Calculated properties

CCSD(T)//ωB97X-D3(BJ) predicts that the gas-phase dissociative electron attachment e⁻ + SbMe2(NEt2) → SbMe(NEt2) + CH3⁻ (remark: not checked against measurements) has a thermochemical threshold energy at 0 K of 2.37 eV. CCSD(T)//ωB97X-D3(BJ) gives the gas-phase dissociative electron attachment e⁻ + PMe2(tBu) → PMe2 + tBu⁻ (remark: not checked against measurements) a thermochemical threshold energy at 0 K of 2.89 eV. B2GP-PLYP-D3(BJ)//ωB97X-D3(BJ) predicts that the reaction AsCl2(NiPr2)(g) + e⁻ → AsCl(NiPr2)(g) + Cl⁻(g) (remark: not checked against measurements) has a thermochemical threshold energy at 0 K of -0.22 eV. PBE0-D3(BJ)//ωB97X-D3(BJ) predicts that the gas-phase dissociative electron attachment e⁻ + NbF4(NHtBu) → NbF4 + NHtBu⁻ (remark: not checked against measurements) has a thermochemical threshold energy at 0 K of 2.62 eV.